Calculated properties

At the RPBE//rev-vdW-DF2 level, Si$_2$H$_6$ on Mo(111) (remark: the same calculation in rev-vdW-DF2 missed its lab check; some starts fell apart, so it may be short-lived) shows a ΔE$_{ads}$ (negative for stable adsorption) of -1.05 eV and a ΔE$_f$ [SiH$_4$(g)/H$_2$(g) reference] of -0.93 eV. At the ωB97M-V//r2SCAN+rVV10 level, trisilylamine adsorbed on amorphous HfO2 with 6.7 OH per nm² (0.84 intact molecules per nm²) (remark: not checked against measurements; one small patch, and a learned potential made the glass) shows a binding energy to the surface (negative if bound) of -0.95 eV. At the rev-vdW-DF2 level, MoOCl$_4$ adsorbed on Ru(0001) precovered with 1 ML H in fcc hollows (0.99 intact molecules per nm²) (remark: not checked against measurements) shows a binding energy to the surface (negative if bound) of -0.79 eV. At the r2SCAN+rVV10 level, PH$_3$ on 2×1-reconstructed Si$_{0.5}$Ge$_{0.5}$(100) with both atoms of each dimer capped by one Cl (0.82 intact molecules per nm²) (remark: not checked against measurements; one random arrangement of the alloy) shows a binding energy to the surface (negative if bound) of -0.15 eV. According to r2SCAN+rVV10, SiMe3F adsorbed on bare Ir(111) (coverage 0.98 per nm², intact) (remark: this method missed its lab check) has a binding energy to the surface (negative if bound) of -0.57 eV. According to HSE06-D3//r2SCAN+rVV10, CO on H-terminated Si(111), all top-layer Si dangling bonds capped by H (0.87 intact molecules per nm²) (remark: not checked against measurements) has a binding energy to the surface (negative if bound) of -0.11 eV. According to ωB97M-V//r2SCAN+rVV10, atomic Cl adsorbed on fluorinated monoclinic ZrO2(001), with 7.5 bridging F per nm² (0.93 adsorbates per nm²) (remark: not checked against measurements) has a binding energy to the surface (negative if bound) of -0.75 eV and an adsorption energy with respect to 1/2 Cl$_2$(g) of 0.51 eV. According to rev-vdW-DF2//r2SCAN+rVV10, C$_2$H$_4$ adsorbed on hydroxylated hexagonal La$_2$O$_3$(0001) with 10.0 OH per nm² (0.83 intact molecules per nm²) (remark: not checked against measurements; one of several forms of this termination; the surface is metastable, as it has a lower form) has a binding energy to the surface (negative if bound) of -0.27 eV. At the optB88-vdW//rev-vdW-DF2 level, CH$_3$C(CH$_3$)NH on W(110) (remark: the same calculation in rev-vdW-DF2 missed its lab check) shows a ΔE$_{ads}$ (negative for stable adsorption) of -2.24 eV and an energy of formation from CH$_4$(g), NH$_3$(g) and H$_2$(g) of 0.84 eV. According to ωB97M-V//r2SCAN+rVV10, 3-hexyne adsorbed on amorphous Si2N2O with 1.7 NH2, 3.4 OH and 3.4 NH per nm² (coverage 0.85 per nm², intact) (remark: not checked against measurements; one small patch, and a learned potential made the glass; the surface is metastable, as it has a lower form) has a binding energy to the surface (negative if bound) of -0.77 eV. At the optB88-vdW//rev-vdW-DF2 level, SiHBr3 adsorbed on Si-terminated TiSi(210) (axes b < c < a) (remark: the same calculation in rev-vdW-DF2 missed its lab check; some starts fell apart, so it may be short-lived) shows a ΔE$_{ads}$ (negative for stable adsorption) of -1.76 eV and an energy of formation from HBr(g), SiH$_4$(g) and H$_2$(g) of -4.12 eV. According to ωB97M-V//r2SCAN+rVV10, SiHCl$_3$ on an amorphous SiO$_2$ surface with an Si-CH$_3$ density of 4.1 nm⁻² (0.69 intact molecules per nm²) (remark: not checked against measurements; one small patch, and a learned potential made the glass) has a binding energy to the surface (negative if bound) of -0.53 eV. At the r2SCAN+rVV10 level, Ru(EtCp)2 adsorbed on 4H-SiC(0001), with one OH on each top Si atom (1.02 intact molecules per nm²) (remark: not checked against measurements; an idealized termination) shows a binding energy to the surface (negative if bound) of -0.79 eV. According to RPBE//rev-vdW-DF2, SiF3N(CH3)2 adsorbed on Si/Ti-terminated C54-TiSi2(131) (axes a < b < c) (remark: the same calculation in rev-vdW-DF2 missed its lab check) has a ΔE$_{ads}$ (negative for stable adsorption) of -0.05 eV and a formation energy referenced to gas-phase CH$_4$, NH$_3$, SiH$_4$, HF and H$_2$ of -1.69 eV. According to rev-vdW-DF2, thiophene adsorbed on bare NiSi(010), in the setting Pnma, whose b is the shortest axis (0.89 intact molecules per nm²) (remark: not checked against measurements; may include a relaxation of the slab itself; the thin slab distorts; the surface is metastable, as it has a lower form) has a binding energy to the surface (negative if bound) of -1.96 eV. According to rev-vdW-DF2//r2SCAN+rVV10, NbCl$_5$ on an a-Al$_2$O$_3$ surface with an OH density of 7.2 nm⁻² (0.90 intact molecules per nm²) (remark: not checked against measurements; one small patch, and a learned potential made the glass; the surface is metastable, as it has a lower form) has a binding energy to the surface (negative if bound) of -1.73 eV. At the rev-vdW-DF2 level, NH$_3$ adsorbed on Rh(111) already carrying 9.9 O adatoms per square nanometre (supercell area of 1.01 nm²) (remark: this method missed its lab check on clean surfaces; the layer rearranges into a higher form than its reference, and a lower one may exist; the search may have missed a lower arrangement of the layer) shows a ΔE$_{ads}$ (negative for stable adsorption) of -1.20 eV and a change in E$_{ads}$ with respect to the pristine surface (positive = less strongly bound) of -0.07 eV. According to optB88-vdW//rev-vdW-DF2, SiH2Br2 adsorbed on Si-terminated TaSi2(10-12) (remark: the same calculation in rev-vdW-DF2 missed its lab check; some starts fell apart, so it may be short-lived) has a ΔE$_{ads}$ (negative for stable adsorption) of -0.83 eV and an energy of formation from HBr(g), SiH$_4$(g) and H$_2$(g) of -2.40 eV. According to optB88-vdW//rev-vdW-DF2, MoI$_3$ adsorbed on tetragonal MoSi$_2$(110) with mixed Mo/Si termination (remark: the same calculation in rev-vdW-DF2 missed its lab check) has a ΔE$_{ads}$ (negative for stable adsorption) of -5.68 eV and an E$_{form}$ (ref. Mo(s), HI(g), H$_2$(g)) of -5.09 eV. According to RPBE-D3//r2SCAN+rVV10, COS on β-Si$_3$N$_4$(0001) with surface coverages of 6.0 NH$_2$/nm² and 6.0 NH/nm² (0.67 intact molecules per nm²) (remark: not checked against measurements) has a binding energy to the surface (negative if bound) of -0.26 eV. At the RPA+rSE@PBEsol//r2SCAN+rVV10 level, SiCl$_4$ adsorbed on diamond(100)-(2×1) with one H on each dimer atom (0.99 intact molecules per nm²) (remark: not checked against measurements) shows a binding energy to the surface (negative if bound) of -0.33 eV. According to rev-vdW-DF2, imidazole adsorbed on bare Cu(111) (1.14 intact molecules per nm²) (remark: the same calculation in r2SCAN+rVV10 missed its lab check) has a binding energy to the surface (negative if bound) of -0.85 eV. At the rev-vdW-DF2 level, AlH(CH3)2 adsorbed on Al-terminated γ-TiAl(110) (remark: this method missed its lab check) shows a ΔE$_{ads}$ (negative for stable adsorption) of -1.58 eV and an E$_{form}$ (ref. Al(s), CH$_4$(g), H$_2$(g)) of 0.20 eV. At the r2SCAN+rVV10//rev-vdW-DF2 level, SiI$_4$ on δ-Ni$_2$Si(100), Ni-terminated, in the b < a < c axis setting (remark: the same calculation in rev-vdW-DF2 missed its lab check; some starts fell apart, so it may be short-lived) shows a ΔE$_{ads}$ (negative for stable adsorption) of -2.15 eV and an energy of formation from HI(g), SiH$_4$(g) and H$_2$(g) of -4.91 eV. At the r2SCAN+rVV10//rev-vdW-DF2 level, HMe-amd adsorbed on Al/Co-terminated CoAl(110) (HMe-amd: N,N'-dimethylacetamidine) (remark: the same calculation in rev-vdW-DF2 missed its lab check; the slab's lower magnetic state isn't used) shows a ΔE$_{ads}$ (negative for stable adsorption) of -2.18 eV and an energy of formation from CH$_4$(g), NH$_3$(g) and H$_2$(g) of 2.97 eV. According to rev-vdW-DF2//r2SCAN+rVV10, HfCl4 adsorbed on GaAs(100)-(2×2), ending in As-S pairs (0.78 intact molecules per nm²) (remark: not checked against measurements) has a binding energy to the surface (negative if bound) of -0.79 eV.